First-principles data

6H-carborundum, +1.6% biaxial strain in the (0001) plane by HSE06 -> theoretical direct gap E_g,dir 4.141 eV [experiment: unstrained SiC (3C, F-43m): smallest direct gap 6.0 eV (298 K)]
ordered Cs₀.₅Na₀.₅InBr₂ (space group P2/m) by LDA (VWN) -> theoretical direct gap E_g,dir 1.912 eV
half-Heusler LuNiSb (space group F-43m) by GGA-PBEsol -> theoretical direct gap E_g,dir 1.218 eV
Cd₂ZnF₆ (space group P-3m1) by GGA-PBEsol -> theoretical direct gap E_g,dir 2.474 eV
Cs₂ThBr₂I₄ (space group C2/m) by HSE06 -> theoretical direct gap E_g,dir 4.174 eV
zinc-blende Si₀.₅Ge₀.₅, +2.25% uniaxial strain along [110] by MS2 -> theoretical direct gap E_g,dir 2.208 eV
RbNaMg2P2 (space group P4mm) by optB88-vdW -> theoretical direct gap E_g,dir 1.287 eV
Sr₂BaPbS₄ (space group P2/m) by GLLB-SC -> theoretical direct gap E_g,dir 4.299 eV
MgZn₂Se₃ (space group P31m), on the lattice of MgZn2S3 by HSE06 -> theoretical direct gap E_g,dir 3.356 eV
Be₃HgTe₄ (space group P-43m), +3% biaxial strain in the (110) plane, other dimensions held by B3PW91 -> theoretical direct gap E_g,dir 2.053 eV
Li₂CdSiSe₂Te₂ (space group C2) by HSE06 -> theoretical direct gap E_g,dir 2.469 eV, hole effective mass (harmonic mean over directions) 1.126 m_e
ordered Al₀.₂₅In₀.₇₅P₀.₅As₀.₂₅Sb₀.₂₅ (space group P1), +2% uniaxial strain along [010] by HISS -> theoretical direct gap E_g,dir 1.545 eV, E(ε) − E(0) 2.285 meV per atom, longitudinal stress in uniaxial tension (+) or compression (−) 1.409 GPa
Na7NbO6 (space group R3) by GGA-PBEsol -> theoretical direct gap E_g,dir 2.896 eV
ScAgTe₂ (space group P-42₁m) by HSE06 -> theoretical direct gap E_g,dir 1.080 eV
BiGaO3 (space group Pcca), +0.75% biaxial strain in the (010) plane by HSE06 -> theoretical direct gap E_g,dir 3.135 eV
SrIn₂PbCl₆ (space group R3) by DD-RSH-CAM -> theoretical direct gap E_g,dir 5.047 eV
GaPSiS (space group P3m1) by HSEsol -> theoretical direct gap E_g,dir 2.674 eV
BaCN2 (space group R-3m), -1% biaxial strain in the (0001) plane by evGW0@r2SCAN -> theoretical direct gap E_g,dir 5.859 eV
ordered In₀.₇₅Al₀.₂₅P₀.₇₅Sb₀.₂₅ (space group R3m) by HSE06 -> theoretical direct gap E_g,dir 0.176 eV
sodium cadmium orthophosphate (NaCdPO₄) (space group I-4) by HSE06 -> theoretical direct gap E_g,dir 5.494 eV
Sc2In2Ga3N7 (space group R3m) by r2SCAN+D3(BJ)-ATM -> theoretical direct gap E_g,dir 1.498 eV
zinc silicon nitride (ZnSiN₂) (space group R3m), at 9 GPa by GW (G₀W₀@r2SCAN) -> theoretical direct gap E_g,dir 2.478 eV
LiAlC (space group F-43m) by HSE06 -> theoretical direct gap E_g,dir 4.436 eV
NaZnP (space group P6₃/mmc) by r²SCAN -> theoretical direct gap E_g,dir 1.638 eV